Calculations on initially clean Si(111)-(2×2) adatom–rest-atom surface after adsorption of 5.2 Br atoms per nm² (periodic surface cell, 1.53 nm² in area) with r²SCAN+rVV10 (remark: a rebuilt layer, which a real surface needn't reach; this method missed its lab check on level shifts) yield an E_HOMO of the slab's top half (vs. vacuum level) of -5.63 eV and an E_CBM − E_vac for the slab's top half of -4.44 eV. With HSE06//r²SCAN+rVV10, we obtain for InP (110) surface, bare before adsorption, with 1.4 × 10¹⁴ Br atoms/cm² adsorbed (periodic surface cell, 1.47 nm² in area) (remark: r2SCAN+rVV10 missed its lab check on level shifts) an E_HOMO of the slab's top half (vs. vacuum level) of -6.01 eV and an E_CBM − E_vac for the slab's top half of -4.17 eV.